- orthorhombic MgZnO$_{2}$ (Pmc2$_{1}$), Ir substituting for Zn, an ordered alloy: DFT (r2SCAN) QTAIM charge of the Ir atom with the defect in the +3 charge state 1.89 e, QTAIM charge of the Ir atom with the defect in the +2 charge state 1.59 e, QTAIM charge of the Ir atom with the defect in the +1 charge state 1.25 e, QTAIM charge of the Ir atom with the defect in the 0 charge state 0.80 e